Simulation summary

1. MgMo0.5W0.5O4 in P2/c, configurationally random alloy: r2SCAN formation energy from the elements -2.57 eV/atom
2. orthorhombic BaSr2Ni in Cmcm: r2SCAN+rVV10 formation energy from the elements 0.10 eV/atom
3. Zn0.514Hg0.486Te in F-43m, configurationally random alloy: r2SCAN+rVV10 formation energy from the elements -0.34 eV/atom
4. Bi2MoO6 in Cmce: r2SCAN formation energy from the elements -1.69 eV/atom
5. monoclinic Li3TaO4 (lithium orthotantalate) in P2/c: r2SCAN formation energy from the elements -2.71 eV/atom
6. orthorhombic YTe2S in Cmcm: r2SCAN+rVV10 formation energy from the elements -1.29 eV/atom
7. HgS0.371Te0.629 in F-43m, configurationally random alloy: r2SCAN+rVV10 formation energy from the elements -0.16 eV/atom
8. Cr3TiTe8 in R-3m: r2SCAN+rVV10 formation energy from the elements -0.46 eV/atom
9. orthorhombic Cr2Pd6Cu in Fmmm: r2SCAN formation energy from the elements -0.14 eV/atom
10. ZrSi0.9Ge0.1O4 in I41/a, configurationally random alloy: r2SCAN formation energy from the elements -3.30 eV/atom
11. rhombohedral K4NdDy3Te8 in R-3m: r2SCAN+rVV10 formation energy from the elements -1.66 eV/atom
12. Hg0.067Pb0.933Te in Fm-3m, configurationally random alloy: r2SCAN+rVV10 formation energy from the elements -0.45 eV/atom
13. Cu0.062Ga0.938N in P63mc, configurationally random alloy: r2SCAN formation energy from the elements -0.53 eV/atom
14. Chevrel-phase BaMo6S8: r2SCAN formation energy from the elements -1.06 eV/atom
15. cubic ZnMn2S4 in Fd-3m: r2SCAN formation energy from the elements -0.90 eV/atom
16. α-Bi2O2(SeO3) in Aem2: r2SCAN+rVV10 formation energy from the elements -1.26 eV/atom [experimental value: formation enthalpy = -1.146 eV/atom (polycrystal, 298.15 K, decomposition equilibrium)]
17. monoclinic Cu2HgGeTe3S in Cm: r2SCAN+rVV10 formation energy from the elements -0.17 eV/atom
18. Ti0.5Cr0.5N in Fm-3m, configurationally random alloy: r2SCAN formation energy from the elements -1.35 eV/atom
19. monoclinic Mo4O11 in Pc: r2SCAN+U formation energy from the elements -1.93 eV/atom [experimental value: Mo4O11 (phase not stated): formation enthalpy = -2809.3 kJ/mol (298 K)]
20. trigonal Hf2ZrC3 in P-3m1: r2SCAN formation energy from the elements -1.05 eV/atom
21. Sc0.5Ga0.5TaO4 in P2/c, configurationally random alloy: r2SCAN formation energy from the elements -3.08 eV/atom
22. BaZr0.619Ti0.381O3 in Pm-3m, random alloy: r2SCAN formation energy from the elements -3.52 eV/atom
23. orthorhombic GeSe2 (germanium diselenide) in Fdd2: r2SCAN+rVV10 formation energy from the elements -0.29 eV/atom [experimental value: GeSe2 (phase not stated): formation enthalpy = -90 kJ/mol (298 K)]
24. monoclinic Zn2WO4 in C2/c: r2SCAN formation energy from the elements -1.76 eV/atom